formula & space group & system & method & remark & ΔE$_f$ [eV atom⁻¹] & lab value \\
\hline
MoTaTiSi$_6$ & P2 & - & WC & doubtful: it includes the strain energy of another functional's geometry & -0.57 & - \\
SnSSe & - & 2D slab & SCAN & doubtful: it includes the strain energy of another functional's geometry & -0.39 & - \\
Ti7Cu3Al4 & P4mm & - & GGA-PBEsol & doubtful: it includes the strain energy of another functional's geometry & -0.27 & - \\
Mo$_2$Zr$_4$BN & P$\bar{3}$m1 & - & GGA-PBEsol & doubtful: it includes the strain energy of another functional's geometry & -0.41 & - \\
NbCr$_3$Cu$_2$O$_8$ & P6$_3$mc & - & PBE+U & - & -2.09 & - \\
ordered CdS$_{0.5}$Se$_{0.5}$ & R$\bar{3}$m & - & LDA & doubtful: it includes the strain energy of another functional's geometry & -0.51 & - \\
Li8SrMgB4O12 & #10 & - & SCAN & doubtful: it includes the strain energy of another functional's geometry & -2.63 & - \\
zinc-blende InSb & - & - & GGA-PBEsol & - & -0.08 & formation enthalpy -30.5 kJ/mol (zincblende, 300 K) \\